DFT results

MnCuCs2Br6 (P4/nmm, no. 129) by r2SCAN+U+rVV10 -> number of 4p electrons per bromine atom in filled states 5.6, bromine 4p band centre (filled states only, valence band top at zero) -2.11 eV
CsGaH4 (Pnma) by r²SCAN -> ⟨V_Bader⟩(Cs) 40.1 Å^3, ⟨V_Bader⟩(Ga) 17.6 Å^3, ⟨V_Bader⟩(H) 14.0 Å^3
ordered CsMg0.5Zn0.5As (Ibam, no. 72) by r2SCAN+rVV10 -> principal component of the electric field gradient at the arsenic site -5.24 ×10²¹ V/m², EFG asymmetry (As) 0.51, magnitude of C_Q(As) 39.4 MHz, highest pure quadrupole resonance frequency of arsenic 20.5 MHz
CeI2F (P63/mmc, no. 194) by r2SCAN+rVV10 -> ΔE_f -2.6 eV atom⁻¹
VZr2N2 (C2/m, no. 12) by r²SCAN -> V–N nearest-neighbor distance 1.97 Å, Zr–N nearest-neighbor distance 2.21 Å
BiCa2SbO6 (R3, no. 146) by r²SCAN -> elastic constant C15 -12.1 GPa
Ta2Ni3Ir3 (Pmmm) by r²SCAN -> Ta 5d contribution to N(E_F) in states per eV per Ta atom 0.14, Ni 3d contribution to N(E_F) in states per eV per Ni atom 0.45, Ir 5d contribution to N(E_F) in states per eV per Ir atom 0.46
InPd8Ba3 (R3m, no. 160) by r²SCAN -> calculated E_gap 0.0 eV
RhCoSe4 (P2/m, no. 10) by r2SCAN+rVV10 -> plasma energy 4.09 eV, √⟨v_F²⟩ 4.19 ×10⁵ m/s, ρ_0 × λ 13.3 ×10⁻¹⁶ Ω m², minimum plasma frequency 3.23 eV, highest plasma frequency ω_p in any direction 4.60 eV, electrical resistivity times electron mean free path (ρ·λ) for transport along the best axis 10.8 ×10⁻¹⁶ Ω m²
C8H4Br6 (C2/c, no. 15) by r2SCAN+rVV10 -> splitting of the top two valence bands 0.00 eV
CuIrCoSi (F-43m, no. 216) by r²SCAN -> number of 3p electrons per silicon atom in filled states 3.0, normalized first moment of the occupied Si 3p projected density of states about E_F -5.30 eV
Zn2BaF7 (Cmmm, no. 65) by r²SCAN -> principal component of the electric field gradient at the barium site 11.6 ×10²¹ V/m², EFG asymmetry (Ba) 0.82, magnitude of C_Q(Ba) 66.3 MHz, highest pure quadrupole resonance frequency of barium 36.6 MHz, principal component of the electric field gradient at the zinc site 1.18 ×10²¹ V/m², EFG asymmetry (Zn) 0.87